Computed values

According to DFT (r2SCAN), an oxygen vacancy close to the interface between amorphous Al2O3 and (-201) β-Ga2O3 (1.9 Å into the amorphous Al2O3 from interface 2, at a site bonded to 3 Al) (remark: one site in one model; one charge is only metastable; the same calculation in HSE06 missed its lab check) has a (+1/0) charge transition level above the VBM of β-Ga2O3 of 3.13 eV.
According to TASK, an O vacancy near the interface of amorphous SiO2 on β-Ga2O3(-201) (1.4 Å into the amorphous SiO2 from interface 1, at a site bonded to 2 Si) (remark: one site in one model; a metastable level in HSE06; the same calculation in HSE06 missed its lab check) has a (+1/0) charge transition level above the VBM of β-Ga2O3 of 2.17 eV.